Calculated properties

Ir(CO)2(a) → Ir(CO)(a) + CO(a) on the iridium (100) surface by rev-vdW-DF2 (remark: DFT didn't follow the whole path) → breaking Ir-C bond distance at the TS 2.16 Å, imaginary frequency of the transition state (magnitude, rigid slab) 69 cm^-1, transition-state net Bader charge of the adsorbate -0.17 e, zero-point energy correction to the forward activation energy -0.03 eV